Simulation summary

- amorphous InGaZnO$_4$ with 6.9 OH groups/nm², surface Ga atom (bonded to H and 3 O; 1.0 Å below the adsorbate-free surface's top heavy atom) beside reacted SiH(NMe2)3 (split into C6H18N3Si (on O) and H (on Ga)), coverage 0.86 × 10¹⁴ cm⁻²: r²SCAN ΔSCF on r²SCAN+rVV10 geometries (remark: its lab check passed, but had no case like this; one small patch, and a learned potential made the glass; the surface is metastable, as it has a lower form; other products may be lower) XPS chemical shift of Ga 2p3/2 from the substrate component 0.25 eV, initial-state part of BE(Ga 2p3/2) − BE(substrate Ga 2p3/2) 0.06 eV, Ga 2p3/2 final-state shift vs. the substrate line 0.19 eV